Simulation summary

Crystal & Space group & Theory & Remark & Energy of mixing ΔE_mix (reference states: PbS and PbSe, both in space group Fm-3m) [meV/atom] \\
\hline
tetragonal Pb2 S1 Se1 & P4/mmm, #123 & PET-OMAD-S (machine-learned potential) & doubtful: the cell and its end members may not have kept one structure & 11.04 \\